According to DFT (r2SCAN), the Pt-Cu-Ga compound Pt2Cu2Ga in R-3m has a near-Fermi-level density of states (DOS, window half-width ≈ 0.2 eV) of 0.528 states/eV per atom, a G_H of 53.70 GPa, a polycrystalline Young's modulus (Hill) of 146.8 GPa, an elastic stiffness coefficient c11 of 278.3 GPa, an elastic stiffness coefficient c12 of 159.3 GPa and an elastic stiffness coefficient c13 of 123.0 GPa. At the DFT-PBEsol level, yttrium zinc oxide (YZn2O6) in P-31m (at the lattice parameters of YMn2O6) (remark: doubtful: the cells may be in different spin or electronic states, so their differences needn't come from the stated change) shows a near-Fermi-level density of states (DOS, window half-width ≈ 0.2 eV) of 1.283 states/eV per atom. According to DFT (LDA), scandium silver arsenide (ScAg5As) in P4/mmm ((001) in-plane biaxial strain of -1%) has a near-Fermi-level density of states (DOS, window half-width ≈ 0.2 eV) of 0.575 states/eV per atom, an E_strained − E_unstrained of 0.730 meV atom⁻¹ and a ⟨σ_∥⟩ (tension positive) of -0.527 GPa. According to DFT-PBEsol, the Pt-Ag-Cu compound Pt2AgCu2 in I4mm has a near-Fermi-level density of states (DOS, window half-width ≈ 0.2 eV) of 0.733 states/eV per atom.